Simulation summary

[DFT-r2SCAN] In-Ga-Zn oxide (amorphous, 1:3:2 metal atomic ratio), Ga atom (with a share of the trapped electrons; neighbours O at 1.88, 1.91, 2.03 and 2.16 Å; nearest metal Ga at 2.44 Å; 1.58 Å from the defect) at an O vacancy (charge 0; the missing O was bonded to 1 In and 2 Ga; nearest metals Ga at 1.6 Å, Ga at 1.8 Å, In at 2.5 Å, Ga at 3.0 Å and Zn at 3.2 Å) (remark: a learned potential made the glass): defect-induced increase in the s-electron population of the atom's sphere = 0.08
[DFT-r2SCAN] amorphous Ga-Zn oxide (Ga:Zn = 1:1), Ga atom (with a share of the trapped electrons; neighbours O at 1.84, 1.91 and 2.04 Å; nearest metal Zn at 2.41 Å; 4.08 Å from the defect) at interstitial H (charge -1; as a hydroxyl; nearest metals Zn at 2.2 Å, Ga at 2.5 Å, Zn at 2.5 Å, Zn at 2.7 Å and Ga at 3.0 Å) (remark: a learned potential made the glass; metals trap two of the electrons): defect-induced increase in the s-electron population of the atom's sphere = 0.13
[DFT-r2SCAN] amorphous InGaZnO4, Zn atom (with a share of the trapped electrons; neighbours O at 1.92, 1.99 and 2.04 Å; nearest metal Zn at 2.47 Å; 1.81 Å from the defect) at an O vacancy with one H 2.7 Å away (charge -1; as H on metal; the missing O was bonded to 1 In and 2 Zn; the metals nearest to the vacant site are Zn at 1.2 Å, Zn at 1.8 Å, In at 2.3 Å, Ga at 2.9 Å and Ga at 2.9 Å) (remark: a learned potential made the glass; metals trap two of the electrons, and in HSE06 such forms are almost never as stable as charge +1): defect-induced increase in the s-electron population of the atom's sphere = 0.07
[DFT-r2SCAN] amorphous In-Zn-O with In:Zn = 1:3, In atom (with a share of the trapped electrons; neighbours O at 2.12, 2.17, 2.19 and 2.29 Å; nearest metal In at 2.88 Å; 2.2 Å from the defect) at an O vacancy holding one H (charge -1; as H on metal; the missing O was bonded to 2 In and 1 Zn; nearest metals Zn at 1.9 Å, In at 2.1 Å, In at 2.2 Å, Zn at 2.6 Å and Zn at 2.9 Å) (remark: a learned potential made the glass; it may ionize in a larger cell; metals trap two of the electrons, and in HSE06 such forms are almost never as stable as charge +1): defect-induced increase in the s-electron population of the atom's sphere = 0.10
[DFT-r2SCAN] amorphous In-Ga-O with In:Ga = 1:2, In atom (with a share of the trapped electrons; neighbours O at 2.10, 2.10 and 2.14 Å; nearest metal Ga at 2.54 Å; 4.96 Å from the defect) at interstitial H (charge -1; as a hydroxyl; nearest metals Ga at 2.4 Å, Ga at 2.4 Å, Ga at 2.5 Å, In at 2.6 Å and Ga at 3.1 Å) (remark: a learned potential made the glass; metals trap two of the electrons, and in HSE06 such forms are almost never as stable as charge +1; includes a lasting rearrangement of the glass): defect-induced increase in the s-electron population of the atom's sphere = 0.16
[DFT-r2SCAN] In-Ga-Zn oxide (amorphous, 3:2:1 metal atomic ratio), Ga atom (with a share of the trapped electrons; neighbours O at 1.88, 1.92, 1.93 and 2.19 Å; nearest metal In at 2.85 Å; 1.76 Å from the defect) at an O vacancy holding one H (charge -1; as H on metal; the missing O was bonded to 1 In, 1 Ga and 1 Zn; nearest metals In at 1.7 Å, Ga at 1.8 Å, Ga at 2.7 Å, Ga at 3.1 Å and In at 3.7 Å) (remark: a learned potential made the glass; metals trap two of the electrons, and in HSE06 such forms are almost never as stable as charge +1; includes a lasting rearrangement of the glass): defect-induced increase in the s-electron population of the atom's sphere = 0.05
[DFT-r2SCAN] In-Ga-Zn oxide (amorphous, 5:1:3 metal atomic ratio), In atom (with a share of the trapped electrons; neighbours O at 2.17, 2.20, 2.25 and 2.36 Å; nearest metal Ga at 2.66 Å; 4.73 Å from the defect) at an O vacancy holding one H (charge -1; as H on metal; the missing O was bonded to 1 In, 1 Ga and 1 Zn; nearest metals Zn at 1.5 Å, In at 2.1 Å, Ga at 2.5 Å, Zn at 3.3 Å and Zn at 3.4 Å) (remark: a learned potential made the glass; it may ionize in a larger cell; metals trap two of the electrons, and in HSE06 such forms are almost never as stable as charge +1): defect-induced increase in the s-electron population of the atom's sphere = 0.15
[DFT-r2SCAN] In-Ga-Zn oxide (amorphous, 10:1:1 metal atomic ratio), In atom (with a share of the trapped electrons; neighbours O at 2.09, 2.20, 2.31 and 2.32 Å; nearest metal In at 2.89 Å; 2.71 Å from the defect) at interstitial H (charge -1; as a hydroxyl; nearest metals Ga at 2.5 Å, In at 2.7 Å, In at 2.9 Å, In at 2.9 Å and In at 2.9 Å) (remark: a learned potential made the glass; metals trap two of the electrons, and in HSE06 such forms are almost never as stable as charge +1): defect-induced increase in the s-electron population of the atom's sphere = 0.15
[DFT-r2SCAN] amorphous In-Zn-O with In:Zn = 1:2, Zn atom (with a share of the trapped electrons; neighbours O at 1.95, 1.99 and 2.08 Å; nearest metal Zn at 2.48 Å; 1.68 Å from the defect) at an O vacancy (charge 0; the missing O was bonded to 4 Zn; nearest metals Zn at 1.6 Å, Zn at 1.7 Å, Zn at 1.8 Å, Zn at 2.4 Å and Zn at 3.4 Å) (remark: a learned potential made the glass): defect-induced increase in the s-electron population of the atom's sphere = 0.05
[DFT-r2SCAN] In-Ga-Zn oxide (amorphous, 1:1:2 metal atomic ratio), Zn atom (with a share of the trapped electrons; neighbours O at 1.97, 2.05 and 2.12 Å; nearest metal In at 2.60 Å; 2.46 Å from the defect) at interstitial H (charge -1; as a hydroxyl; nearest metals Zn at 2.5 Å, Zn at 2.5 Å, Zn at 2.7 Å, Ga at 2.8 Å and In at 3.1 Å) (remark: a learned potential made the glass; it may ionize in a larger cell; metals trap two of the electrons, and in HSE06 such forms are almost never as stable as charge +1; includes a lasting rearrangement of the glass): defect-induced increase in the s-electron population of the atom's sphere = 0.10
[DFT-r2SCAN] In-Ga-Zn oxide (amorphous, 1:4:1 metal atomic ratio), Ga atom (with a share of the trapped electrons; neighbours O at 1.86, 1.92 and 1.99 Å; nearest metal Ga at 2.47 Å; 1.73 Å from the defect) at an O vacancy (charge 0; the missing O was bonded to 3 Ga; nearest metals Ga at 1.5 Å, Ga at 1.7 Å, Ga at 2.5 Å, Ga at 3.3 Å and Ga at 3.5 Å) (remark: a learned potential made the glass): defect-induced increase in the s-electron population of the atom's sphere = 0.10
[DFT-r2SCAN] amorphous Ga-Zn-O with Ga:Zn = 5:1, Ga atom (with a share of the trapped electrons; neighbours O at 1.90, 1.90 and 2.05 Å; nearest metal Ga at 2.55 Å; 1.69 Å from the defect) at an O vacancy (charge 0; the missing O was bonded to 3 Ga; nearest metals Ga at 1.5 Å, Ga at 1.7 Å, Ga at 2.9 Å, Ga at 3.0 Å and Zn at 3.5 Å) (remark: a learned potential made the glass): defect-induced increase in the s-electron population of the atom's sphere = 0.10
[DFT-r2SCAN] In-Ga-Zn oxide (amorphous, 1:3:6 metal atomic ratio), Ga atom (with a share of the trapped electrons; neighbours O at 1.89, 1.93 and 1.94 Å; nearest metal Zn at 2.36 Å; 2.61 Å from the defect) at interstitial H (charge -1; as a hydroxyl; nearest metals Zn at 2.4 Å, Ga at 2.4 Å, Ga at 2.6 Å, Ga at 2.8 Å and Zn at 3.1 Å) (remark: a learned potential made the glass; metals trap two of the electrons, and in HSE06 such forms are almost never as stable as charge +1): defect-induced increase in the s-electron population of the atom's sphere = 0.15
[DFT-r2SCAN] In-Ga-Zn oxide (amorphous, 2:1:2 metal atomic ratio), Ga atom (with a share of the trapped electrons; neighbours O at 1.86, 1.95 and 1.98 Å; nearest metal In at 2.62 Å; 1.84 Å from the defect) at an O vacancy holding one H (charge -1; as H on metal; the missing O was bonded to 3 In and 1 Ga; nearest metals Ga at 1.8 Å, In at 2.2 Å, In at 2.4 Å, In at 2.5 Å and Ga at 3.4 Å) (remark: a learned potential made the glass; it may ionize in a larger cell; metals trap two of the electrons, and in HSE06 such forms are almost never as stable as charge +1): defect-induced increase in the s-electron population of the atom's sphere = 0.15
[DFT-r2SCAN] amorphous In-Ga oxide (In:Ga = 1:1), In atom (with a share of the trapped electrons; neighbours O at 2.06, 2.11 and 2.24 Å; nearest metal In at 2.79 Å; 4.55 Å from the defect) at interstitial H (charge -1; as a hydroxyl; nearest metals Ga at 2.3 Å, Ga at 2.6 Å, In at 2.6 Å, Ga at 2.7 Å and In at 2.7 Å) (remark: a learned potential made the glass; metals trap two of the electrons, and in HSE06 such forms are almost never as stable as charge +1; includes a lasting rearrangement of the glass): defect-induced increase in the s-electron population of the atom's sphere = 0.18
[DFT-r2SCAN] amorphous In-Ga-Zn oxide (In:Ga:Zn = 2:1:3), In atom (with a share of the trapped electrons; neighbours O at 2.08, 2.30, 2.30, 2.37 and 2.51 Å; nearest metal In at 2.72 Å; 4.16 Å from the defect) at interstitial H (charge -1; as a hydroxyl; nearest metals Ga at 2.3 Å, Zn at 2.6 Å, Ga at 2.6 Å, In at 2.8 Å and In at 2.8 Å) (remark: a learned potential made the glass; metals trap two of the electrons, and in HSE06 such forms are almost never as stable as charge +1; includes a lasting rearrangement of the glass): defect-induced increase in the s-electron population of the atom's sphere = 0.10
[DFT-r2SCAN] amorphous In-Ga-Zn oxide (In:Ga:Zn = 2:3:1), Ga atom (with a share of the trapped electrons; neighbours O at 1.86, 1.92, 2.01 and 2.35 Å; nearest metal In at 2.76 Å; 3.54 Å from the defect) at an O vacancy holding one H (charge -1; as H on metal; the missing O was bonded to 2 In, 1 Ga and 1 Zn; nearest metals In at 2.1 Å, Zn at 2.1 Å, Ga at 2.3 Å, In at 2.9 Å and Ga at 3.4 Å) (remark: a learned potential made the glass; it may ionize in a larger cell; metals trap two of the electrons, and in HSE06 such forms are almost never as stable as charge +1): defect-induced increase in the s-electron population of the atom's sphere = 0.12
[DFT-r2SCAN] amorphous Ga-Zn oxide (Ga:Zn = 2:1), Ga atom (with a share of the trapped electrons; neighbours O at 1.87, 1.90 and 1.93 Å; nearest metal Ga at 2.46 Å; 3.48 Å from the defect) at an O vacancy holding one H (charge -1; as H on metal; the missing O was bonded to 2 Ga and 1 Zn; nearest metals Ga at 1.6 Å, Zn at 1.8 Å, Ga at 3.1 Å, Zn at 3.4 Å and Ga at 3.5 Å) (remark: a learned potential made the glass; metals trap two of the electrons): defect-induced increase in the s-electron population of the atom's sphere = 0.13
[DFT-r2SCAN] amorphous In-Ga oxide (In:Ga = 2:1), In atom (with a share of the trapped electrons; neighbours O at 2.10, 2.18 and 2.40 Å; H at 2.11 Å; nearest metal In at 2.82 Å; 1.4 Å from the defect) at an O vacancy with one H 2.6 Å away (charge -1; as H on metal; the missing O was bonded to 2 In and 1 Ga; the metals nearest to the vacant site are In at 1.4 Å, In at 1.9 Å, Ga at 2.2 Å, In at 3.4 Å and In at 3.4 Å) (remark: a learned potential made the glass; metals trap two of the electrons, and in HSE06 such forms are almost never as stable as charge +1): defect-induced increase in the s-electron population of the atom's sphere = 0.18
[DFT-r2SCAN] amorphous In-Zn oxide (In:Zn = 5:1), In atom (with a share of the trapped electrons; neighbours O at 2.09, 2.17, 2.17 and 2.17 Å; nearest metal In at 2.87 Å; 2.67 Å from the defect) at interstitial H (charge -1; as a hydroxyl; nearest metals Zn at 2.5 Å, Zn at 2.6 Å, In at 2.7 Å, In at 2.7 Å and In at 2.8 Å) (remark: a learned potential made the glass; it may ionize in a larger cell; metals trap two of the electrons, and in HSE06 such forms are almost never as stable as charge +1): defect-induced increase in the s-electron population of the atom's sphere = 0.08
[DFT-r2SCAN] In-Ga-Zn oxide (amorphous, 2:1:1 metal atomic ratio), In atom (with a share of the trapped electrons; neighbours O at 2.16, 2.24, 2.26 and 2.27 Å; nearest metal In at 2.87 Å; 1.71 Å from the defect) at an O vacancy with one H 2.6 Å away (charge -1; as H on metal; the missing O was bonded to 3 In; the metals nearest to the vacant site are In at 1.7 Å, In at 1.8 Å, In at 2.3 Å, In at 3.1 Å and Ga at 3.4 Å) (remark: a learned potential made the glass; it may ionize in a larger cell; metals trap two of the electrons, and in HSE06 such forms are almost never as stable as charge +1): defect-induced increase in the s-electron population of the atom's sphere = 0.14
[DFT-r2SCAN] amorphous In-Ga-O with In:Ga = 1:5, Ga atom (with a share of the trapped electrons; neighbours O at 1.88, 1.97 and 2.03 Å; nearest metal Ga at 2.52 Å; 1.51 Å from the defect) at an O vacancy with one H 2.2 Å away (charge -1; as H on metal; the missing O was bonded to 3 Ga; the metals nearest to the vacant site are Ga at 1.5 Å, Ga at 1.6 Å, Ga at 2.2 Å, In at 3.2 Å and Ga at 3.4 Å) (remark: a learned potential made the glass; metals trap two of the electrons, and in HSE06 such forms are almost never as stable as charge +1): defect-induced increase in the s-electron population of the atom's sphere = 0.14
[DFT-r2SCAN] In-Ga-Zn oxide (amorphous, 1:2:1 metal atomic ratio), Ga atom (with a share of the trapped electrons; neighbours O at 1.88, 1.97 and 2.03 Å; nearest metal Zn at 2.71 Å; 1.57 Å from the defect) at an O vacancy (charge 0; the missing O was bonded to 1 In, 1 Ga and 1 Zn; nearest metals Ga at 1.6 Å, Zn at 1.8 Å, In at 2.5 Å, Zn at 3.2 Å and Ga at 3.3 Å) (remark: a learned potential made the glass): defect-induced increase in the s-electron population of the atom's sphere = 0.13